I4/mmm Na2HgO2(001) on P42/mnm MgF2(100); r2SCAN+rVV10 with HSE06 band edges; valence band offset E<sub>v</sub>(film) − E<sub>v</sub>(substrate) 6.81 eV; conduction band offset E<sub>c</sub>(film) − E<sub>c</sub>(substrate) -0.0279 eV
half-Heusler YPtSb (110)/rock-salt KH (100) heterointerface; r2SCAN+rVV10 with HSE06 band edges; valence band offset E<sub>v</sub>(film) − E<sub>v</sub>(substrate) 3.88 eV; conduction band offset E<sub>c</sub>(film) − E<sub>c</sub>(substrate) 0.0198 eV
I4/m Ba2CaWO6(112) on I-42d CuInSe2(110); r2SCAN+rVV10 with HSE06 band edges; valence band offset E<sub>v</sub>(film) − E<sub>v</sub>(substrate) -2.82 eV; conduction band offset E<sub>c</sub>(film) − E<sub>c</sub>(substrate) 0.684 eV
I41/amd YPO4(100) on P-3m1 CaMg2N2(0001); r2SCAN+rVV10 with HSE06 band edges; valence band offset E<sub>v</sub>(film) − E<sub>v</sub>(substrate) -3.36 eV; conduction band offset E<sub>c</sub>(film) − E<sub>c</sub>(substrate) 1.21 eV
tetragonal BaTiO<sub>3</sub> (100)/cubic Si (110) heterointerface, fit 3; r2SCAN+rVV10 with HSE06 band edges; valence band offset E<sub>v</sub>(film) − E<sub>v</sub>(substrate) -2.46 eV; conduction band offset E<sub>c</sub>(film) − E<sub>c</sub>(substrate) -0.289 eV
orthorhombic Rb<sub>2</sub>S<sub>3</sub> (010)/cubic PrN (100) heterointerface; r2SCAN+rVV10 with HSE06 band edges (remark: 4f levels left out); valence band offset E<sub>v</sub>(film) − E<sub>v</sub>(substrate) -1.73 eV; conduction band offset E<sub>c</sub>(film) − E<sub>c</sub>(substrate) 0.250 eV
tetragonal PbClF (001)/tetragonal ZnF<sub>2</sub> (110) heterointerface; r2SCAN+rVV10 with HSE06 band edges; valence band offset E<sub>v</sub>(film) − E<sub>v</sub>(substrate) 1.59 eV; conduction band offset E<sub>c</sub>(film) − E<sub>c</sub>(substrate) -0.281 eV
zircon-type ZrSiO<sub>4</sub> (100)/rhombohedral NaHoS<sub>2</sub> (0001) heterointerface; r2SCAN+rVV10 with HSE06 band edges (remark: 4f levels left out); valence band offset E<sub>v</sub>(film) − E<sub>v</sub>(substrate) -4.80 eV; conduction band offset E<sub>c</sub>(film) − E<sub>c</sub>(substrate) -1.42 eV
cubic RbF (100)/orthorhombic Sb<sub>2</sub>S<sub>3</sub> (100) heterointerface; r2SCAN+rVV10 with HSE06 band edges; valence band offset E<sub>v</sub>(film) − E<sub>v</sub>(substrate) -2.80 eV; conduction band offset E<sub>c</sub>(film) − E<sub>c</sub>(substrate) 3.16 eV
Fm-3m Na2Se(110) on Fd-3m Si(110); r2SCAN+rVV10 with HSE06 band edges; valence band offset E<sub>v</sub>(film) − E<sub>v</sub>(substrate) -2.04 eV; conduction band offset E<sub>c</sub>(film) − E<sub>c</sub>(substrate) -0.207 eV
orthorhombic Na<sub>2</sub>S<sub>5</sub> (110)/cubic InP (110) heterointerface; r2SCAN+rVV10 with HSE06 band edges; valence band offset E<sub>v</sub>(film) − E<sub>v</sub>(substrate) -0.488 eV; conduction band offset E<sub>c</sub>(film) − E<sub>c</sub>(substrate) 0.910 eV
rhombohedral SrZrN<sub>2</sub> (10-14)/cubic ZnSe (110) heterointerface; r2SCAN+rVV10 with HSE06 band edges; valence band offset E<sub>v</sub>(film) − E<sub>v</sub>(substrate) 0.614 eV; conduction band offset E<sub>c</sub>(film) − E<sub>c</sub>(substrate) -0.581 eV
tetragonal BaAu<sub>2</sub>O<sub>4</sub> (110)/hexagonal WSe<sub>2</sub> (0001) heterointerface; r2SCAN+rVV10 with HSE06 band edges; valence band offset E<sub>v</sub>(film) − E<sub>v</sub>(substrate) -0.280 eV; conduction band offset E<sub>c</sub>(film) − E<sub>c</sub>(substrate) 1.31 eV
zircon-type GdVO<sub>4</sub> (100)/hexagonal MoTe<sub>2</sub> (0001) heterointerface; r2SCAN+rVV10 with HSE06 band edges (remark: 4f levels left out); valence band offset E<sub>v</sub>(film) − E<sub>v</sub>(substrate) -3.45 eV; conduction band offset E<sub>c</sub>(film) − E<sub>c</sub>(substrate) -0.195 eV
rock-salt TmN (100)/orthorhombic AlGaN<sub>2</sub> (100) [wurtzite (11-20)] heterointerface; r2SCAN+rVV10 with HSE06 band edges (remark: 4f levels left out); valence band offset E<sub>v</sub>(film) − E<sub>v</sub>(substrate) 1.85 eV; conduction band offset E<sub>c</sub>(film) − E<sub>c</sub>(substrate) -1.60 eV
C2/m ZnV2O6(10-1) on Fd-3m Si(110); r2SCAN+rVV10 with HSE06 band edges; valence band offset E<sub>v</sub>(film) − E<sub>v</sub>(substrate) -2.36 eV; conduction band offset E<sub>c</sub>(film) − E<sub>c</sub>(substrate) 0.112 eV